{"formula": "WMo2CrN4", "sg": "P-6m2", "xc": "PET-OMat-S (machine-learned potential)", "formation energy [eV/atom]": -0.47}
{"formula": "Mo2ReSSe5", "sg": "Cm", "xc": "PET-OMat-S (machine-learned potential)", "remark": "doubtful: it includes the strain energy of another functional's geometry", "formation energy [eV/atom]": -0.55}
{"formula": "EuSnF7", "sg": "P2_1", "xc": "DFT (r2SCAN)", "formation energy [eV/atom]": -3.30}
{"formula": "LuAgTe2", "sg": "P-42_1m", "xc": "DFT (r2SCAN)", "formation energy [eV/atom]": -1.01}
{"formula": "Sr2MgS3", "sg": "P-3m1", "xc": "hybrid DFT (HSE06)", "formation energy [eV/atom]": -2.02}
{"formula": "YRhNiB2C", "sg": "I-4m2", "xc": "DFT-PBEsol", "formation energy [eV/atom]": -0.64}
{"formula": "Sr2Bi2O5", "sg": "Pnma", "xc": "SevenNet-l3i5 (machine-learned potential)", "formation energy [eV/atom]": -1.96}
{"formula": "Ba6IrPtAu2", "sg": "R3", "xc": "PET-MAD-S 1.6 (machine-learned potential)", "formation energy [eV/atom]": -0.57}